Calculated properties

wurtzite GaN (space group No. 186), B replacing Ga next to a N interstitial, charge +3, Cs symmetry, local vibrational mode: the 3rd highest of 13 by DFT (r2SCAN) -> kinetic energy distribution (KED) fraction for the N atom in the defect 0.63, E_kin(atom)/E_kin(mode) for N at 1.32 Å from the defect N (larger ratio of 2 such atoms) 0.18, mode localization by kinetic energy fraction on the more weakly participating of 2 N neighbors 1.32 Å from the defect's N 0.16, angle between the c axis and the displacement of the defect N atom 90 degrees
zinc-blende InP, N replacing P next to O replacing P, charge +1, Cs symmetry, local vibrational mode: the 6th highest of 6, in a phonon gap by DFT (r2SCAN) (remark: the structure may be metastable in r2SCAN) -> kinetic energy distribution (KED) fraction for the O atom in the defect 0.77, proportion of the vibrational mode's kinetic energy carried by an In neighbour 2.21 Å away from the O of the defect (greatest share of 3 such neighbours) 0.06, fractional contribution to the mode's kinetic energy from the 2nd largest contributor of 3 indium atoms 2.21 Å from the defect's oxygen 0.05, kinetic energy distribution (KED) fraction for the 3rd most contributing of 3 In atoms located 2.21 Å from the defect O 0.05, angle between ⟨111⟩ and the displacement of the defect O atom 1 degrees
wurtzite ZnO, Li replacing Zn next to Si replacing Zn, charge +1, Cs symmetry, local vibrational mode: the 8th highest of 8 found about its light atoms, in a phonon gap by DFT (r2SCAN) (remark: further local modes may be missing) -> normalized kinetic energy distribution (KED) weight in the mode for a neighboring O atom 1.64 Å away from the defect's Si 0.32, normalized kinetic energy distribution (KED) weight in the mode for a neighboring O atom 1.66 Å away from the defect's Si 0.31, KE(O)/KE(mode) for O at 1.67 Å from defect Si (higher ratio of 2 such atoms) 0.09, kinetic energy distribution (KED) fraction for the Li atom in the defect 0.09, fractional contribution to the mode's kinetic energy from the smaller contributor of 2 oxygen atoms 1.67 Å from the defect's silicon 0.03, kinetic energy distribution (KED) fraction for the Si atom in the defect 0.02